Calculated properties

## gas-phase ligand exchange between TaH2Br3 and AlH3 to form TaH3Br2 and AlH2Br
ωB97X-D3(BJ) results
reaction entropy at 298 K and 1 bar: 27.2 J/(mol K)
zero-point contribution to the reaction enthalpy: 1.6 kJ/mol

## protolysis reaction NbI5(g) + HN(CH3)2(g) → Nb(N(CH3)2)I4(g) + HI(g)
ωB97X-D3(BJ) results
reaction entropy at 298 K and 1 bar: -7.8 J/(mol K)
zero-point contribution to the reaction enthalpy: -14.6 kJ/mol

## gas-phase ligand exchange between SnH2(CH3)2 and SiH4 to form SnH3(CH3) and SiH3CH3
ωB97X-D3(BJ) results
reaction entropy at 298 K and 1 bar: 4.6 J/(mol K)
zero-point contribution to the reaction enthalpy: 0.9 kJ/mol

## protolysis reaction ZrF4(g) + HN(CH3)2(g) → Zr(N(CH3)2)F3(g) + HF(g)
ωB97X-D3(BJ) results
reaction entropy at 298 K and 1 bar: -2.6 J/(mol K)
zero-point contribution to the reaction enthalpy: -9.8 kJ/mol

## gas-phase abstraction from the antimony complex Sb(N(CH3)2)3 by O, yielding Sb(CH3NCH2)(N(CH3)2)2 and OH
ωB97X-D3(BJ) results
reaction entropy at 298 K and 1 bar: 37.5 J/(mol K)
zero-point contribution to the reaction enthalpy: -14.6 kJ/mol

## the gas-phase ligand exchange ZrHF3 + AlH3 → ZrH2F2 + AlH2F
ωB97X-D3(BJ) results
reaction entropy at 298 K and 1 bar: 14.4 J/(mol K)
zero-point contribution to the reaction enthalpy: 1.4 kJ/mol

## gas-phase protolysis Ru(CH3)Cp(CO)2 + HBr → RuCpBr(CO)2 + CH4
ωB97X-D3(BJ) results
reaction entropy at 298 K and 1 bar: -4.4 J/(mol K)
zero-point contribution to the reaction enthalpy: 7.2 kJ/mol

## the gas-phase silylation BBr3 + SiH4 → BBr2SiH3 + HBr
ωB97X-D3(BJ) results
reaction entropy at 298 K and 1 bar: 23.9 J/(mol K)

## the gas-phase oxidative addition Ru(cymene) + PH3 → RuH(cymene)(PH2), cymene: p-cymene
ωB97X-D3(BJ) (ωB97X-V for some structures) results
reaction entropy at 298 K and 1 bar: -171.3 J/(mol K)
zero-point contribution to the reaction enthalpy: 12.1 kJ/mol

## gas-phase ligand exchange Ti(CH3)2Cp2 + SiH3N(CH3)2 → Ti(N(CH3)2)(CH3)Cp2 + SiH3CH3
ωB97X-D3(BJ) results
reaction entropy at 298 K and 1 bar: -25.8 J/(mol K)
zero-point contribution to the reaction enthalpy: 3.1 kJ/mol

## SiClF(CH3)2 + HF → SiClF2CH3 + CH4 (gas-phase protonolysis)
ωB97X-D3(BJ) results
reaction entropy at 298 K and 1 bar: -5.3 J/(mol K)
zero-point contribution to the reaction enthalpy: 4.2 kJ/mol

## gas-phase ligand exchange Mo(CH2CHCH2)Cp(CO)2 + AlI3 → MoCpI(CO)2 + Al(CH2CHCH2)I2
ωB97X-D3(BJ) results
reaction entropy at 298 K and 1 bar: 44.9 J/(mol K)
zero-point contribution to the reaction enthalpy: -6.5 kJ/mol

## gas-phase oxidative addition of CH4 to Rh(Me-amd)(CO) to give RhH(Me-amd)(CH3)(CO), Me-amd: N,N'-dimethylacetamidinate
ωB97X-D3(BJ) results
reaction entropy at 298 K and 1 bar: -131.6 J/(mol K)
zero-point contribution to the reaction enthalpy: -0.8 kJ/mol

## gas-phase insertion pathway from PtCl2(CO)2 + SiHCl to Pt(SiHCl2)Cl(CO)2
ωB97X-D3(BJ) results
reaction entropy at 298 K and 1 bar: -160.9 J/(mol K)
zero-point contribution to the reaction enthalpy: 9.5 kJ/mol

## the gas-phase reaction In(C5Me5) → In + C5Me5
PBE0-D3(BJ) results
remark: not checked against measurements; spin-orbit coupling is treated only roughly
reaction entropy at 298 K and 1 bar: 139 J/(mol K)

## gas-phase reaction HfCpF3 → HfCpF2 + F
PBE0-D3(BJ) results
remark: not checked against measurements
reaction entropy at 298 K and 1 bar: 145 J/(mol K)

## the gas-phase protolysis Cu(P(CH3)3)Cp + N2H4 → Cu(P(CH3)3)(NH2NH) + CpH
ωB97X-D3(BJ) results
reaction entropy at 298 K and 1 bar: 26.9 J/(mol K)
zero-point contribution to the reaction enthalpy: -4.5 kJ/mol

## gas-phase silylation MgCp2 + SiH4 → Mg(SiH3)Cp + CpH
ωB97X-D3(BJ) results
reaction entropy at 298 K and 1 bar: 51.7 J/(mol K)
zero-point contribution to the reaction enthalpy: 4.9 kJ/mol

## the gas-phase protolysis InCl3 + H2O2 → In(OOH)Cl2 + HCl
ωB97X-D3(BJ) results
reaction entropy at 298 K and 1 bar: -1.8 J/(mol K)
zero-point contribution to the reaction enthalpy: -10.8 kJ/mol

## gas-phase ligand exchange between PtH2F4 and SiH4 to form PtH3F3 and SiH3F
ωB97X-D3(BJ) results
remark: a species has a lower, rearranged form
reaction entropy at 298 K and 1 bar: 26.2 J/(mol K)
zero-point contribution to the reaction enthalpy: 0.0 kJ/mol

## the gas-phase protolysis SiH2ClCH3 + H2 → SiH3Cl + CH4
ωB97X-D3(BJ) results
reaction entropy at 298 K and 1 bar: 9.1 J/(mol K)
zero-point contribution to the reaction enthalpy: 14.5 kJ/mol

## gas-phase ligand exchange between RhCl(CO)2 and SiF4 to form RhF(CO)2 and SiClF3
ωB97X-D3(BJ) results
reaction entropy at 298 K and 1 bar: 13.9 J/(mol K)
zero-point contribution to the reaction enthalpy: -1.4 kJ/mol

## WO(OH)Cl3 + H2O → WO(OH)2Cl2 + HCl (gas-phase protonolysis)
ωB97X-D3(BJ) results
reaction entropy at 298 K and 1 bar: -9.2 J/(mol K)
zero-point contribution to the reaction enthalpy: -5.1 kJ/mol

## gas-phase reaction NbCp(CO)4 → Nb(CO)4 + Cp
PBE0-D3(BJ) results
remark: not checked against measurements
reaction entropy at 298 K and 1 bar: 212 J/(mol K)

## gas-phase silylation Pt(acac)2 + SiHCl3 → Pt(SiCl3)(acac) + Hacac, Hacac: acetylacetone (enol), acac: acetylacetonate
ωB97X-D3(BJ) results
remark: an atom bridges the metal and another atom in the product
reaction entropy at 298 K and 1 bar: 37.3 J/(mol K)
zero-point contribution to the reaction enthalpy: 1.7 kJ/mol

## the gas-phase protolysis Ta(CH3)3Cl2 + CH3C(O)OH → Ta(CH3C(O)O)(CH3)2Cl2 + CH4
ωB97X-D3(BJ) results
reaction entropy at 298 K and 1 bar: -29.9 J/(mol K)
zero-point contribution to the reaction enthalpy: -1.9 kJ/mol

## the gas-phase protolysis Ru(Me-amd)2(CO)2 + (CH3)3CNH2 → Ru((CH3)3CNH)(Me-amd)(CO)2 + HMe-amd, HMe-amd: N,N'-dimethylacetamidine, Me-amd: N,N'-dimethylacetamidinate
ωB97X-D3(BJ) (ωB97X-V for some structures) results
reaction entropy at 298 K and 1 bar: 16.0 J/(mol K)
zero-point contribution to the reaction enthalpy: -1.5 kJ/mol

## WO(NH2)Cl3 + NH3 → WO(NH2)2Cl2 + HCl (gas-phase protonolysis)
ωB97X-D3(BJ) results
reaction entropy at 298 K and 1 bar: -15.8 J/(mol K)
zero-point contribution to the reaction enthalpy: -3.3 kJ/mol

## gas-phase protolysis Cu(iPr-amd) + N2H4 → Cu(NH2NH) + HiPr-amd, HiPr-amd: N,N'-diisopropylacetamidine, iPr-amd: N,N'-diisopropylacetamidinate
ωB97X-D3(BJ) results
reaction entropy at 298 K and 1 bar: 24.9 J/(mol K)

## gas-phase oxidative addition NbHCp2 + SiH2Cl2 → NbH(SiH2Cl)Cp2Cl
ωB97X-D3(BJ) results
remark: an atom bridges the metal and another atom in the product
reaction entropy at 298 K and 1 bar: -207.2 J/(mol K)
zero-point contribution to the reaction enthalpy: 15.8 kJ/mol

## gas-phase ligand exchange NbCp(CO)4 + Al(CH3)3 → Nb(CH3)(CO)4 + Al(CH3)2Cp
ωB97X-D3(BJ) results
reaction entropy at 298 K and 1 bar: 22.2 J/(mol K)
zero-point contribution to the reaction enthalpy: -6.4 kJ/mol

## SiH3N(CH3)2 + (CH3)2NNH2 → SiH3NHN(CH3)2 + HN(CH3)2 (gas-phase protonolysis)
ωB97X-D3(BJ) results
reaction entropy at 298 K and 1 bar: -2.3 J/(mol K)
zero-point contribution to the reaction enthalpy: -0.7 kJ/mol